Computed values

compound  symmetry  theory  modulus of rigidity [GPa]  elastic modulus (E) [GPa]  Poisson ratio (ν)  D_calc [g/cm3]  bulk modulus (K) [GPa]  A^U
Ag₄TeO₅  I4/m  r²SCAN  33.5  89.6  0.34  7.72  86.7  0.55
ZrAuZnGa  Pmmm  r²SCAN  55.2  144  0.31  10.2  123  0.46
As₂Se₂S  C2/m  r²SCAN+rVV10  19.8  47.0  0.19  4.76  19.9  2.2
SrNi₂Cu₃  P6/mmm  r²SCAN  47.8  125  0.31  7.38  107  0.35
Au₃P₁₁  Cm  r²SCAN  42.8  106  0.24  5.58  66.7  0.65
Ni4Pd3Pt2  C2/m  r²SCAN  77.1  204  0.32  13.1  194  0.76
C₁₂H₁₄BiBr₅N₂  P2₁/c  r²SCAN+rVV10  4.6  12.7  0.37  2.81  14.0  3.8
MgInGaF6  P312  r²SCAN  15.0  40.2  0.34  3.80  38.8  1.2
Y3NiGe3  C2/m  r²SCAN  60.5  149  0.23  6.25  91.6  0.18
MgCr₂O₆  Amm2  r²SCAN+U  21.4  58.1  0.36  2.84  63.0  6.7
C₆H₄CrErNO₆  P2₁2₁2₁  r²SCAN+rVV10  21.5  56.5  0.31  3.16  48.5  1.4
MnRhTiS₄  Cm  r²SCAN  39.7  102  0.28  4.60  77.8  0.34